First-principles data

1. an O vacancy with added 2 H near the interface of amorphous Al2O3 on amorphous InGaZnO4, 2.5 Å into the amorphous InGaZnO4 from interface 2: r²SCAN (remark: one site in one model; a nearby site is lower; a lower state of another sort isn't counted; a lower structure may be missing; the passivant doesn't stay bonded at the defect; includes a wider rearrangement of the stack; an unsure charge correction; not checked against measurements) dissociation energy into 2 separate interstitial H atoms 4.7 Å into amorphous InGaZnO4 (positive if bound), Fermi level at the valence band maximum of amorphous InGaZnO4 -1.04 eV, binding energy of 2 H atoms relative to separate interstitials 4.7 Å into amorphous InGaZnO4 (positive if bound), Fermi level in the middle of the amorphous InGaZnO4 band gap -1.04 eV